Computed values

According to RPBE//rev-vdW-DF2, the reaction CH3N(C)CH2CNCH* → CH3N(C)CH2CNC* + H* on Ni(111) (remark: not checked against measurements) has a reaction energy with each species adsorbed separately of -0.15 eV.